r2SCAN+rVV10 run on OH-terminated α-cristobalite SiO2(101) with 4.9 single Si-OH groups per nm², band of the bend of CH bonded to two C and Ru (the 8th highest in wavenumber of 8 such; 2 modes per cell) at the reacting site after the step Ru(chd)(CO)3 → Ru(chd)(CO)2* + CO (chd = 1,3-cyclohexadiene), simulation cell of 1.6 nm² (remark: not checked against measurements; the product may have lower forms) finished: out-of-plane IR intensity per cell = 21 km/mol
PBEsol run on otherwise H-covered Si(110), band of the scissor of GeH2 bonded to Ge and Si (one mode per cell) at the reacting site after the step Ge2H6(g) → Ge2H5* + H* (at two bonded surface atoms (bare Si and bare Si)), 1.3 nm² cell (remark: not checked against measurements; the product may have lower forms; rough, from few k-points) finished: total in-plane IR intensity per cell (both components added) = 110 km/mol